Computed values

compound, space group, method, result
RbDyW2O8, P-3m1, DFT (r2SCAN), nearest neighbours (W–O) 1.74 Å; nearest neighbours (Dy–O) 2.24 Å; nearest neighbours (Rb–O) 3.03 Å
Ba4Cu2O7, P2_1/c, DFT (r2SCAN), hole mass (along b) 3.4 m_e; hole mass (at 8° from a) 4.8 m_e; hole mass (at 8° from the normal to the ab plane) 8.2 m_e